gas-phase reaction SiH2Cl2 → SiH2Cl + Cl by a collision-limit estimate on PBE0-D3(BJ) (remark: not checked against measurements) → log10 of an upper bound on the high-pressure rate constant in s⁻¹ (200 °C) -32.5, log10 of an upper bound on the high-pressure rate constant in s⁻¹ (300 °C) -23.9, log10 of an upper bound on the high-pressure rate constant in s⁻¹ (400 °C) -17.8